Pb3SnS4 (P4/mmm), P4/mmm ordering by MACE-MPA-0 (machine-learned potential) (remark: doubtful: the cells may differ in a second way, such as a distortion that only some of them made, so their differences needn't come from the stated change) -> energy difference ΔE with respect to the Pmn21 ordered configuration 4.573 meV atom⁻¹